DFT results

crystal & space group & system & theory & remark & result \\
\hline
CsCeS$_{2}$ & R$\bar{3}$m & (11$\bar{2}$0) slab, 4.2 Å thick & r2SCAN & - & net magnetic moment μ 0.25 μB/atom \\
BaRhGe$_{3}$ & I4mm & (100) slab, 11.3 Å thick & LDA & - & DOS within ~0.2 eV of E$_{F}$ 0.489 states/eV per atom \\
CuIn$_{2}$Bi$_{2}$ & C2/c & substitutional Ag impurity at the In site (Ag$_{\mathrm{In}}$), on 1 of 12 sublattice sites & PBEsol & - & lattice parameter a 6.447 angstrom; b-axis length 12.04 angstrom; c lattice constant 6.307 angstrom; avg. dopant–NN distance (9 neighbors) 3.040 angstrom; relative change in volume per atom -1.041 % \\
ordered Mg$_{0.5}$Cd$_{0.5}$Se & Cm & substitutional Ag impurity at the Cd site (Ag$_{\mathrm{Cd}}$) (site 2 of 2), on 1 of 8 sublattice sites & PBEsol & doubtful: it relaxed to a cell whose proportions differ from the given one's by over 8% & calculated widest DOS gap near the Fermi level E$_{F}$ 1.227 eV; calculated E$_{LUMO}$ − E$_{HOMO}$ 0.000 eV \\
ScTi2Zn6 & P6/mmm & - & r2SCAN & - & mean atomic volume 15.5 Å^3/atom \\
Bi$_{2}$Se$_{3}$O$_{10}$ & C2/c & substitutional In impurity at the Bi site (In$_{\mathrm{Bi}}$), on 1 of 4 sublattice sites & PBEsol & - & calculated widest DOS gap near the Fermi level E$_{F}$ 2.968 eV; calculated E$_{LUMO}$ − E$_{HOMO}$ 2.968 eV \\
ordered Zr$_{1.5}$Ti$_{0.5}$CoNiGe$_{2}$ & Pm & - & HISS & - & mean atomic volume 14.7 Å^3/atom \\
Sr$_{2}$CaWN$_{4}$ & Pmn2$_{1}$ & - & HSE06 & - & calculated widest DOS gap near the Fermi level E$_{F}$ 3.121 eV; calculated E$_{LUMO}$ − E$_{HOMO}$ 3.121 eV \\
Zr$_{3}$NbC$_{2}$N$_{2}$ & R$\bar{3}$m & - & r2SCAN & - & DOS within ~0.4 eV of E$_{F}$ 0.301 states/eV per atom \\
η-Ti$_{4}$Cu$_{2}$O & - & substitutional Cd impurity at the Cu site (Cd$_{\mathrm{Cu}}$), on 1 of 8 sublattice sites & HSE06 & - & energy of substitution 1.24 eV \\
YSc$_{2}$Pd$_{4}$Zn & R$\bar{3}$m & substitutional La impurity at the Y site (La$_{\mathrm{Y}}$), on 1 of 4 sublattice sites & BEEF-vdW & - & DOS within ~0.4 eV of E$_{F}$ 0.645 states/eV per atom \\
Ti$_{3}$VO$_{8}$ & Immm & - & r2SCAN-L & - & maximum site-projected spin moment 0.940 Bohr magnetons \\
Ca$_{4}$AuSnN$_{2}$ & Amm2 & (110) slab, 4.3 Å thick & r2SCAN+D3(BJ) & - & surface energy σ 1.07 J m⁻² \\
low-pressure magnesium boron nitride & - & substitutional Te impurity at the B site (Te$_{\mathrm{B}}$), on 1 of 6 sublattice sites & rMS-RPBEl & - & calculated E$_{LUMO}$ − E$_{HOMO}$ 0.433 eV \\
S4 Se4 U1 Zr3 & Pm & - & MACE-MPA-0 (machine-learned potential) & - & ΔH$_{mix}$ relative to USSe (Pnma) and ZrSSe (Pnma) 23.72 meV/atom \\
MnFe$_{2}$Al & Fm$\bar{3}$m & substitutional vanadium impurity at the Mn site, on 1 of 8 sublattice sites & PET-OMat-S (machine-learned potential) & not the ground state & energy of substitution -1.02 eV \\